DFT results

Crystal & System & Method & Center-to-ligand Xe-F separation [Å] & Smallest angle subtended at xenon by two bonded fluorine atoms [°] & Largest fluorine–xenon–fluorine bond angle [°] \\
\hline
gaseous XeF4⁺ & doublet, cation of: xenon tetrafluoride & ωB97X-D3(BJ) & 1.869 & 89 & 162 \\